Calculated properties

Mg-for-Si substitution at the (110) twin interface in MnP-type NiSi (most stable solute configuration, Γ = 1/0.68 atoms/nm²) was studied in DFT (r2SCAN), where its shortest Mg-Ni distance from the solute equals 2.46 angstrom, its shortest Mg-Si distance from the solute equals 2.55 angstrom, its Bader partial charge of the Mg impurity atom equals 1.60 e and its Mg solute Voronoi volume equals 13.2 Å³.